Simulation summary

| Formula | System | Theory | Minimum Cu–Mo separation [Å] | Bader-analysis charge state of the copper solute (negative = electrons gained) [e] | Change in grain boundary normal expansion with respect to the clean boundary [Å] |
|---|---|---|---|---|---|
| Cu at the Σ3 (112)[1$\bar{1}$0] coherent twin boundary in bcc Mo | substituted for Mo, areal solute concentration 2.74 atoms/nm² | r²SCAN | 2.66 | -0.39 | -0.08 |